Computed values

With RPBE//rev-vdW-DF2, we obtain for CCHCHC(a) → 2 CHC(a) over the Al/Ru-terminated RuAl(110) facet (remark: not checked against measurements) a reaction energy E_rxn, non-interacting separate adsorbates of 0.55 eV.

With DFT (PBEsol), we obtain for the band of the symmetric C-H stretch of CH3 bonded to Si (3 modes per cell) at the reacting site after the step N-H* + SiMe3(NMe2) → N-SiMe3* + HNMe2 on amorphous Si3N4 surface terminated with 4.3 NH2 and 4.3 NH groups per nm² (1.2 nm² cell) (remark: one small patch, and a learned potential made the glass; the product may have lower forms) a mean bond distance of the stretching bonds of 1.105 angstrom.

With unimolecular rate theory on PBE0-D3(BJ), we obtain for gaseous Zn(iPr-amd)(C2H5) (10 Pa in 100 Pa of N2, iPr-amd: N,N'-diisopropylacetamidinate) (remark: the same calculation in ωB97M-V missed its lab check on main-group rates; faster routes may be missing) a log10 of the total unimolecular decomposition rate constant in s⁻¹ at 400 °C, one-step channels of -1.4.

Calculations on the reaction CH3CH(CH3)OH* → CH3C(CH3)OH* + H* on Ru(0001) precovered with 5.9 CH3 per nm² (1.02 nm² cell) with harmonic transition-state theory on RPBE//rev-vdW-DF2 (remark: may be too fast, as any rise to the separated fragments isn't counted; the reactant is unbound in this method, so this means little) yield a base-10 logarithm of the forward reaction rate constant in s⁻¹ at 200 °C of -5.1, a base-10 logarithm of the forward reaction rate constant in s⁻¹ at 300 °C of -2.2 and a base-10 logarithm of the forward reaction rate constant in s⁻¹ at 400 °C of -0.1.

Calculations on the reaction Ir(EtCp)(chd)* + O* → Ir(chd)* + cyclo[C(CH2CH3)(O)CHCHCHCH]* on Ir(111) precovered with 7.4 O per nm² (1.61 nm² cell, chd: 1,3-cyclohexadiene) with rev-vdW-DF2 (remark: this method missed its lab check on clean surfaces' barriers; includes a transfer of charge that depends on the cell, and is probably overstated; an adsorbed state may be short-lived; the path may rise further; only an estimate, as no saddle converged) yield an E_act vs. separately adsorbed reactants of 1.60 eV.

With PW6B95-D3(BJ)//ωB97X-D3(BJ), we obtain for the gas-phase formation of SnH3Cl and AlH2Cl from SnH2Cl2 and AlH3 via ligand exchange (remark: not checked against measurements) a molar reaction enthalpy Δ_rH at T = 298 K of -78.5 kJ mol⁻¹.

Calculations on carbon trapped by the titanium vacancy in titanium silicide (Ti5Si3) (P6_3/mcm) (the lowest of the inequivalent Ti sites, C next to 5 Ti) with r2SCAN meta-GGA yield a shortest C-Ti interatomic distance of 2.11 angstrom, a C distance to the closest unrelaxed Ti site (occupied sites only) of 2.14 angstrom and a distance from C to the nearest Ti vacancy of 2.4 angstrom.

With LAK on r²SCAN+rVV10 geometries, we obtain for 2H-WSe2:V (P63/mmc, 12.5% W-site substitution, [V] = 2.0×10²¹ cm⁻³) (bulk layered crystal, periodic array of neutral dopants, at the undoped r2SCAN+rVV10 lattice, no spin-orbit coupling) (remark: the same calculation in HSE06 missed its lab check; the band is ill-defined at some k-points; the mass is rough, as the band is strongly mixed; the sampled k-points may miss some valleys) a hole optical mass of 1.01 m_0 and an unscreened plasma energy ħω_p of 1.66 eV.

Calculations on the reaction Cu(hfac)(cod)* → Cu(hfac)* + cod* on Al-terminated θ-CuAl2(001) precovered with 3.8 C2H5 per nm² (1.83 nm² cell, cod: 1,5-cyclooctadiene, hfac: hexafluoroacetylacetonate) with rev-vdW-DF2 (remark: this method missed its lab check on clean surfaces' barriers; the surface itself rearranges; the layer rearranges into a higher form than its reference, and a lower one may exist; it binds differently on the clean surface; further bonds break past the saddle) yield a transition-state energy relative to that on the clean surface, both referenced to the gas phase of 0.54 eV.

Calculations on interstitial Fe in monoclinic HfO2 (P21/c) (net spin 3 μB at charge +1 and 2 μB at charge 0) with HSE06 hybrid DFT (remark: a lower electronic state was found; the host also self-traps holes; such energies were too low in their lab check) yield a classical (Franck-Condon) emission energy for radiative hole capture at charge 0 of 3.60 eV.

Calculations on the gas-phase reaction MoBr4 + N2H4 → Mo(NH2NH)Br3 + HBr with ωB97M-V//ωB97X-D3(BJ) (remark: this method missed its lab check on activation energies; the saddle lies below the separated products) yield an activation enthalpy at 298 K relative to the separated reactants on the triplet surface of -21.8 kJ mol⁻¹.

Calculations on a shorted capacitor of polar (Pca21) Hf0.5Zr0.5O2 (111) between Ru(0001) electrodes (6 cation planes thick, ordered alloy, hcp Ru strained to fit the film, abrupt single-domain model, polarization counted from cubic fluorite, with Hf in place of all the outermost cations at its top interface, polarized away from the top interface, at the interface that the polarization points toward) with r²SCAN+rVV10 (remark: not checked against measurements) yield a d(outermost film cations–first electrode plane) of 2.80 angstrom, an intralayer buckling of the electrode's 1st layer of 0.16 angstrom, a Bader charge summed over the near half of the electrode, per interface area of -0.77 e/nm², an average net charge on the film's outermost oxygen atoms from Bader analysis of -1.27 e and a greatest out-of-plane protrusion of the film's O atoms past its interfacial cation layer of 0.79 angstrom.

With transition-state theory with Eckart tunneling on PW6B95-D3(BJ)//ωB97X-D3(BJ), we obtain for the gas-phase reaction Hf(MeCp)2(CH3)2 + HOSiH2OSiH2OH → Hf(OSiH2OSiH2OH)(MeCp)2(CH3) + CH4 (path: direct proton transfer from the second OH; second reactant: a molecular model of a pair of neighbouring silanols; surface modeled: silica) (remark: not checked against measurements) a log10 of the high-pressure-limit rate constant (cm³ molecule⁻¹ s⁻¹) at 100 °C of -18.4, a log10 of the high-pressure-limit rate constant (cm³ molecule⁻¹ s⁻¹) at 200 °C of -18.3, a log10 of the high-pressure-limit rate constant (cm³ molecule⁻¹ s⁻¹) at 300 °C of -18.3 and a log10 of the high-pressure-limit rate constant (cm³ molecule⁻¹ s⁻¹) at 400 °C of -18.2.

With ωB97M-V//ωB97X-D3(BJ), we obtain for the gas-phase abstraction Rh(EtCp)(CO)2 + Br → Rh(cyclo[C(CHCH3)CHCHCHCH])(CO)2 + HBr (remark: this method missed its lab check on activation energies; the saddle lies below the separated products) an enthalpic barrier at 298 K from infinitely separated reactants along the doublet reaction path of 1.0 kJ mol⁻¹.

Calculations on the gas-phase oxidative addition MoHCp(CO)2 + CH3OH → MoH2(CH3O)Cp(CO)2 with transition-state theory with Eckart tunneling on ωB97M-V//ωB97X-D3(BJ) (remark: this method missed its lab check on rates; may be far slower at low pressure) yield a log10 of the ratio of reaction rate to collision rate at 100 °C in the high-pressure limit of -8.0, a log10 of the ratio of reaction rate to collision rate at 200 °C in the high-pressure limit of -7.5, a log10 of the ratio of reaction rate to collision rate at 300 °C in the high-pressure limit of -7.2 and a log10 of the ratio of reaction rate to collision rate at 400 °C in the high-pressure limit of -6.9.

Calculations on CH3C(CH2)NH2 adsorbed on the Co/Si termination of CoSi2(110) with optB88-vdW//rev-vdW-DF2 (remark: the same calculation in rev-vdW-DF2 missed its lab check) yield an adsorption energy ΔE_ads (exothermic negative) of -1.74 eV and an energy of formation from CH4(g), NH3(g) and H2(g) of 1.48 eV.

Calculations on a Ga atom (bonded to 4 O; 3.11 Å from the defect) at interstitial H (charge +1; as a hydroxyl; nearest metals Ga at 2.5 Å, In at 2.7 Å, Zn at 2.8 Å, Ga at 3.1 Å and In at 3.1 Å) in amorphous multicomponent oxide with In, Ga and Zn cations in a mole ratio of 3:2:1 with r2SCAN meta-GGA (remark: not checked against measurements; a learned potential made the glass; includes a lasting rearrangement of the glass; without the cell's charged background, about 0.2 eV higher per unit of positive charge; with the core hole its sign may differ) yield an initial-state Ga 1s core-level shift (CLS) from the mean Ga binding energy in the defect-free film of 0.37 eV and a Ga 1s binding energy shift in the initial-state approximation, relative to the same atom without the defect of 0.17 eV.

Calculations on near-interface Ga_Al in an a-Al2O3/a-InGa3Zn2O8 stack (4.8 Å into the amorphous Al2O3 from interface 2, at a site bonded to 5 O) with TASK (remark: one site in one model; shallow levels aren't counted) yield an only stable charge state within the gap of amorphous InGa3Zn2O8 of 0.00 e.

With DD-PBE0 on HSE06 geometries, we obtain for Ta on Zr's site next to Y on Zr's site in monoclinic ZrO2 (P21/c) (charge -1, spin 1/2, about C1 symmetry, nucleus: Zr with 7 O at 2.05 to 2.28 Å, 3.43 Å from the atom with the most spin) (remark: hardly checked against measurements for such a metal; the isotropic part is numerically unsure by about 3 MHz; the isotropic part lacks core polarization) a ⁹¹Zr isotropic hyperfine coupling constant of -12.3 MHz.

Calculations on H incorporated on the P sublattice in zinc-blende BP (F-43m) (charge +2, H relaxed off the site, no free-carrier scattering, 1e20 defects/cm³) with PBEsol (partly with r²SCAN force constants) + T-matrix and Boltzmann transport (remark: the same calculation in r2SCAN missed its lab check on dopants that give free carriers; from a small supercell, whose images affect the defect strongly) yield an average phonon-defect scattering rate at 1.5 THz due to the mass difference only of 0.034 ns⁻¹, an average phonon-defect scattering rate at 2 THz due to the mass difference only of 0.11 ns⁻¹, an average phonon-defect scattering rate at 3 THz due to the mass difference only of 0.51 ns⁻¹, an average phonon-defect scattering rate at 4 THz due to the mass difference only of 1.6 ns⁻¹, an average phonon-defect scattering rate at 6 THz due to the mass difference only of 7.9 ns⁻¹ and an average phonon-defect scattering rate at 8 THz due to the mass difference only of 28 ns⁻¹.

With harmonic transition-state theory on r²SCAN+rVV10//rev-vdW-DF2, we obtain for the reaction SiH3CH3* → SiH2CH3* + H* on Co/Si-terminated CoSi(100) precovered with 2.6 acac per nm² (1.56 nm² cell, acac: acetylacetonate) (remark: the same calculation in rev-vdW-DF2 missed its lab check on clean surfaces' barriers; any barrier to entering the layer is left out; the slab's lower magnetic state isn't used) a log10(reaction probability per collision from the gas) at 300 °C, site blocking by the layer ignored of -0.8.

Calculations on inward diffusion of F at the Ti(0001) surface (1.9 F atoms/nm², from its most stable site on the surface to that up to 2.15 Å deep) with RPBE + harmonic transition-state theory on rescaled rev-vdW-DF2 geometries and vibrations (remark: not checked against measurements; magnetic, but relaxed without spin) yield a log10 of the rate coefficient in 1/s at 200 °C of -18.1, a log10 of the rate coefficient in 1/s at 300 °C of -12.7 and a log10 of the rate coefficient in 1/s at 400 °C of -8.9.

Calculations on an F atom (bonded to Si of the surface) of reacted ClF3 (split into ClF (with no bond to the surface), CH3F (with CH3 from the slab, with no bond to the surface) and F (on Si)) on SiO2(101) (α-cristobalite, 4.9 Si–CH3 nm⁻²) (coverage 0.61 per nm²) with PBEsol ΔSCF on r²SCAN+rVV10 geometries (remark: not checked against measurements; other products may be lower) yield a F 1s core-level shift vs. the mean of the 3 F atoms bonded to Cl in gas-phase ClF3 of -1.43 eV.

Calculations on polar Pca2₁ HfO2 containing Y on 12.5% of cation sites together with compensating O-site vacancies on 3.12% of O sites ((111) film at -2% biaxial strain, one quasi-random Hf28Y4O62 cell, uniform polarization reversal with oxygen crossing the cation planes, through Pbcm) with r2SCAN meta-GGA (remark: not checked against measurements) yield a ferroelectric switching barrier of 187.6 meV per formula unit, an energy of the switched state relative to the initial state, with the dopant sites unchanged of 24.5 meV per formula unit and a spontaneous polarization P_s (half the switched charge along c) of 75.5 μC cm⁻².